First-principles data

DFT (PBEsol) run on SrBaNI (P63mc) finished: formation energy = -1.24 eV/atom
optB88-vdW run on CaPbS2 (C2/m) (remark: doubtful: it includes the strain energy of another functional's geometry) finished: formation energy = -1.57 eV/atom
HSE06 hybrid DFT run on V3Cr (Immm) finished: formation energy = 0.18 eV/atom
r2SCAN meta-GGA run on SrPtCuZn (R3m) finished: formation energy = -0.54 eV/atom